Simulation summary

C24H12Cl4FeO10S8 in C2/m by r2SCAN+rVV10 → field gradient Vzz (Fe) 11.9 ×10²¹ V/m², field gradient's asymmetry (Fe) 0.52, field gradient Vzz (Cl) 35.8 ×10²¹ V/m², field gradient's asymmetry (Cl) 0.08, quadrupole coupling size (Cl) 70.7 MHz, highest NQR line (Cl) 35.4 MHz
TlSr2ScBr8 (thallium strontium scandium bromide) in #10 by r2SCAN+rVV10 → field gradient Vzz (Sc) 2.18 ×10²¹ V/m², field gradient's asymmetry (Sc) 0.11, quadrupole coupling size (Sc) 11.6 MHz, highest NQR line (Sc) 2.49 MHz
SnZnCu2Te2Se2 in #5 by r2SCAN+rVV10 → field gradient Vzz (Cu) -1.32 ×10²¹ V/m², field gradient's asymmetry (Cu) 0.19, quadrupole coupling size (Cu) 7.03 MHz, highest NQR line (Cu) 3.54 MHz, field gradient Vzz (Zn) -0.72 ×10²¹ V/m², field gradient's asymmetry (Zn) 0.50
CsCeTeSe in P-3m1 by r2SCAN+rVV10 → field gradient Vzz (Se) -0.64 ×10²¹ V/m², field gradient's asymmetry (Se) 0.02
Pd2BiTe (palladium bismuth telluride) in #57 by r²SCAN → field gradient Vzz (Bi) 13.2 ×10²¹ V/m², field gradient's asymmetry (Bi) 0.61, quadrupole coupling size (Bi) 135 MHz, highest NQR line (Bi) 21.7 MHz
beta-GaS by r2SCAN+rVV10 → field gradient Vzz (Ga) -8.45 ×10²¹ V/m², field gradient's asymmetry (Ga) 0.00, quadrupole coupling size (Ga) 35.0 MHz, highest NQR line (Ga) 17.5 MHz, field gradient Vzz (S) -5.72 ×10²¹ V/m², field gradient's asymmetry (S) 0.00
Y2TiAlN (yttrium titanium aluminum nitride) in #123 by r²SCAN → field gradient Vzz (Al) -0.71 ×10²¹ V/m², field gradient's asymmetry (Al) 0.00, quadrupole coupling size (Al) 2.53 MHz, highest NQR line (Al) 0.760 MHz, field gradient Vzz (N) -2.63 ×10²¹ V/m², field gradient's asymmetry (N) 0.00
Ba3NSe in C2/c by r2SCAN+rVV10 → field gradient Vzz (N) -1.15 ×10²¹ V/m², field gradient's asymmetry (N) 0.42, quadrupole coupling size (N) 0.568 MHz, highest NQR line (N) 0.486 MHz
Sr2Zn5Si (strontium zinc silicide) in #63 by r²SCAN → field gradient Vzz (Si) -1.71 ×10²¹ V/m², field gradient's asymmetry (Si) 0.01
La2AlCrS6 in P21/c by r²SCAN → field gradient Vzz (La) -5.99 ×10²¹ V/m², field gradient's asymmetry (La) 0.52, quadrupole coupling size (La) 29.8 MHz, highest NQR line (La) 6.22 MHz, field gradient Vzz (Al) 1.00 ×10²¹ V/m², field gradient's asymmetry (Al) 0.57
CoAuF5 (cobalt gold fluoride) in #15 by r2SCAN+U → field gradient Vzz (Co) 9.11 ×10²¹ V/m², field gradient's asymmetry (Co) 0.40, quadrupole coupling size (Co) 92.5 MHz, highest NQR line (Co) 19.5 MHz
AlAmTaO5 in C2/c by r²SCAN → field gradient Vzz (Al) 0.60 ×10²¹ V/m², field gradient's asymmetry (Al) 0.81, quadrupole coupling size (Al) 2.14 MHz, highest NQR line (Al) 0.585 MHz, field gradient Vzz (Ta) 18.5 ×10²¹ V/m², field gradient's asymmetry (Ta) 0.60
ScCo3C in Pm-3m by r²SCAN → field gradient Vzz (Sc) 0.00 ×10²¹ V/m², field gradient Vzz (Co) -3.65 ×10²¹ V/m², field gradient's asymmetry (Co) 0.00, quadrupole coupling size (Co) 37.0 MHz, highest NQR line (Co) 7.94 MHz, field gradient Vzz (C) 0.00 ×10²¹ V/m²
intermetallic BaCa4Mg in #51 by r²SCAN → field gradient Vzz (Mg) 0.70 ×10²¹ V/m², field gradient's asymmetry (Mg) 0.67, quadrupole coupling size (Mg) 3.36 MHz, highest NQR line (Mg) 0.939 MHz
Rb2AgSb (rubidium silver antimonide) in #63 by r2SCAN+rVV10 → field gradient Vzz (Sb) -9.20 ×10²¹ V/m², field gradient's asymmetry (Sb) 0.71, quadrupole coupling size (Sb) 121 MHz, highest NQR line (Sb) 33.5 MHz
Cs2NaLiSe2 (cesium sodium lithium selenide) in #72 by r2SCAN+rVV10 → field gradient Vzz (Se) 1.39 ×10²¹ V/m², field gradient's asymmetry (Se) 0.41
Ba2PmPaS6 (barium promethium protactinium sulfide) in #14 by r2SCAN+rVV10 → field gradient Vzz (Ba) -4.86 ×10²¹ V/m², field gradient's asymmetry (Ba) 0.06, quadrupole coupling size (Ba) 27.7 MHz, highest NQR line (Ba) 13.9 MHz, field gradient Vzz (Pa) 3.50 ×10²¹ V/m², field gradient's asymmetry (Pa) 0.84
Ca4ScHf3As8 in R-3m by r²SCAN → field gradient Vzz (Sc) -0.68 ×10²¹ V/m², field gradient's asymmetry (Sc) 0.00, quadrupole coupling size (Sc) 3.61 MHz, highest NQR line (Sc) 0.773 MHz, field gradient Vzz (Hf) 3.92 ×10²¹ V/m², field gradient's asymmetry (Hf) 0.92
intermetallic YMgRh4Al2 in #123 by r²SCAN → field gradient Vzz (Y) 1.05 ×10²¹ V/m², field gradient's asymmetry (Y) 0.00, field gradient Vzz (Mg) 0.13 ×10²¹ V/m², field gradient's asymmetry (Mg) 0.00, quadrupole coupling size (Mg) 0.627 MHz, highest NQR line (Mg) 0.188 MHz
Li4BiInO6 (lithium bismuth indium oxide) in #5 by r²SCAN → field gradient Vzz (Bi) 5.04 ×10²¹ V/m², field gradient's asymmetry (Bi) 0.96, quadrupole coupling size (Bi) 51.4 MHz, highest NQR line (Bi) 7.89 MHz, field gradient Vzz (In) 3.17 ×10²¹ V/m², field gradient's asymmetry (In) 0.02
BaZn2B2O6 in #2 by r²SCAN → field gradient Vzz (Ba) -14.7 ×10²¹ V/m², field gradient's asymmetry (Ba) 0.82, quadrupole coupling size (Ba) 83.9 MHz, highest NQR line (Ba) 46.4 MHz, field gradient Vzz (Zn) 5.51 ×10²¹ V/m², field gradient's asymmetry (Zn) 0.95
Zr6AsSe2 in #58 by r²SCAN → field gradient Vzz (As) -5.27 ×10²¹ V/m², field gradient's asymmetry (As) 0.71, quadrupole coupling size (As) 39.7 MHz, highest NQR line (As) 21.4 MHz
BaZn3Ge2 in C2/m by r²SCAN → field gradient Vzz (Ba) -1.57 ×10²¹ V/m², field gradient's asymmetry (Ba) 0.44, quadrupole coupling size (Ba) 8.97 MHz, highest NQR line (Ba) 4.63 MHz
intermetallic SrPdAl3 in #107 by r²SCAN → field gradient Vzz (Sr) 3.67 ×10²¹ V/m², field gradient's asymmetry (Sr) 0.00, quadrupole coupling size (Sr) 27.0 MHz, highest NQR line (Sr) 4.51 MHz, field gradient Vzz (Pd) -1.36 ×10²¹ V/m², field gradient's asymmetry (Pd) 0.00
intermetallic ScMgTi in #129 by r²SCAN → field gradient Vzz (Sc) -0.31 ×10²¹ V/m², field gradient's asymmetry (Sc) 0.89, quadrupole coupling size (Sc) 1.63 MHz, highest NQR line (Sc) 0.320 MHz, field gradient Vzz (Mg) 0.02 ×10²¹ V/m², field gradient Vzz (Ti) -0.36 ×10²¹ V/m²
SrPt3As in P4mm by r²SCAN → field gradient Vzz (Sr) 1.59 ×10²¹ V/m², field gradient's asymmetry (Sr) 0.00, quadrupole coupling size (Sr) 11.7 MHz, highest NQR line (Sr) 1.95 MHz, field gradient Vzz (As) -2.24 ×10²¹ V/m², field gradient's asymmetry (As) 0.00
NbNiTe5 (niobium nickel telluride) in #63 by r2SCAN+rVV10 → field gradient Vzz (Ni) 0.89 ×10²¹ V/m², field gradient's asymmetry (Ni) 0.66, quadrupole coupling size (Ni) 3.49 MHz, highest NQR line (Ni) 1.87 MHz, field gradient Vzz (Nb) -2.93 ×10²¹ V/m², field gradient's asymmetry (Nb) 0.70
MnBaP2Se8 in #147 by r2SCAN+rVV10 → field gradient Vzz (Ba) 0.30 ×10²¹ V/m², field gradient's asymmetry (Ba) 0.00, quadrupole coupling size (Ba) 1.70 MHz, highest NQR line (Ba) 0.851 MHz, field gradient Vzz (Mn) -0.68 ×10²¹ V/m², field gradient's asymmetry (Mn) 0.00
NdV2O9I in #57 by r²SCAN → field gradient Vzz (I) -53.1 ×10²¹ V/m², field gradient's asymmetry (I) 0.08, quadrupole coupling size (I) 884 MHz, highest NQR line (I) 265 MHz
RbBe2BO3F2 in #167 by r²SCAN → field gradient Vzz (O) 6.00 ×10²¹ V/m², field gradient's asymmetry (O) 0.60, quadrupole coupling size (O) 3.72 MHz, highest NQR line (O) 1.05 MHz, field gradient Vzz (F) 5.35 ×10²¹ V/m², field gradient's asymmetry (F) 0.00
C12H20ClN5 in P-1 by r2SCAN+rVV10 → field gradient Vzz (Cl) 32.8 ×10²¹ V/m², field gradient's asymmetry (Cl) 0.21, quadrupole coupling size (Cl) 64.8 MHz, highest NQR line (Cl) 32.6 MHz
SnGeMoO6 in #102 by r²SCAN → field gradient Vzz (Sn) 5.78 ×10²¹ V/m², field gradient's asymmetry (Sn) 0.18, field gradient Vzz (Ge) 2.44 ×10²¹ V/m², field gradient's asymmetry (Ge) 0.43, quadrupole coupling size (Ge) 11.6 MHz, highest NQR line (Ge) 1.90 MHz